Simulation summary

crystal & symmetry & case & functional & remark & specific surface energy [J/m^2] \\
\hline
BaZn3GeN4(1 1 1) surface & Cm, #8 & - & DFT-r2SCAN & - & 1.04 \\
Ir4Ge3Sb6Te3 & R-3 & (3-1-24) surface & DFT-r2SCAN & - & 1.00 \\
ordered Ge0.5Si0.5Se2(1 0 0) surface & I-4, #82 & - & r²SCAN+rVV10 & - & 0.52 \\
In4ZrTiSe10 & P1 & (001) surface & r²SCAN+rVV10 & may be polar & 0.40 \\
Ba3Ga3N5(1 0 0) surface & C2/c, #15 & - & DFT-r2SCAN & - & 0.62 \\
Be3SiAs2Se2(1 0 1) surface & P-4m2, #115 & - & DFT-r2SCAN & may be polar & 0.92 \\
Mg2SnAs2 & P-3m1 & (0001) surface & r²SCAN+rVV10 & - & 0.39 \\
Ir4Ge3As2Se3(0 0 1) surface & P1, #1 & - & r²SCAN+rVV10 & may be polar & 1.42 \\
CsAuSi2Cl6(1 1 0) surface & Pa-3, #205 & - & DFT-r2SCAN & - & 0.09 \\
CaSn4Te5(0 1 0) surface & Imm2, #44 & - & r²SCAN+rVV10 & - & 0.34 \\
CaPb5(0 0 1) surface & P4/mmm, #123 & - & DFT-r2SCAN & - & 0.32 \\
lutetium pyrogermanate(1 3 2) surface & C2/m, #12 & - & DFT-r2SCAN & - & 1.24 \\
CsK2As & Fm-3m & (210) surface & r²SCAN+rVV10 & perhaps lowered by a distortion & 0.39 \\
ordered Mg0.125Cd0.875Te(2 1 0) surface & F-43m, #216 & - & r²SCAN+rVV10 & - & 0.58 \\
MgAg2Sn(1 1 1) surface & Fm-3m, #225 & - & DFT-r2SCAN & perhaps lowered by a distortion & 0.53 \\
BaAgCuSiTe4 & I-4 & (001) surface & DFT-r2SCAN & perhaps lowered by a distortion & 0.40 \\
Y2SbTe4(10-17) surface & R-3m, #166 & - & r²SCAN+rVV10 & - & 0.14 \\
Cs3AsTe3(2 1 0) surface & C2/c, #15 & - & r²SCAN+rVV10 & - & 0.24 \\
VW2Si6 & I4/mmm & (112) surface & DFT-r2SCAN & - & 2.56 \\
Ta8MoGa2Ge(1 0 1) surface & Cccm, #66 & - & DFT-r2SCAN & - & 2.20 \\
MgTiN2(1 1 0) surface & I-42d, #122 & - & r²SCAN+rVV10 & - & 2.11 \\
Y3Ni3InSb2(0 3 1) surface & Imm2, #44 & spin-restricted & DFT-r2SCAN & - & 1.32 \\
PdAgAu & I41/amd & (001) surface & DFT-r2SCAN & - & 1.32 \\
PbSbPS(0001) surface & R3m, #160 & - & DFT-r2SCAN & - & 0.32 \\
Gd3Si3B(0 0 1) surface & Imm2, #44 & - & DFT-r2SCAN & - & 1.04 \\
MAX-phase Ti2GaN(10-12) surface & - & - & DFT-PBEsol & - & 2.26 \\
InSn4 & P6/mmm & (20-21) surface & DFT-PBEsol & - & 0.47 \\
NiSiO3 & C2/c & (010) surface & r²SCAN+U & - & 1.22 \\
PbBiFeTiO6(01-12) surface & R3, #146 & - & r²SCAN+U & - & 0.88 \\
Y2Au6Cd(1 1 4) surface & I4/mmm, #139 & - & DFT-PBEsol & - & 1.07 \\
PSe & P21/c & (10-6) surface & r²SCAN+rVV10 & - & 0.14 \\
scandium borate(0 1 0) surface & P2_1/c, #14 & - & DFT-r2SCAN & - & 0.85 \\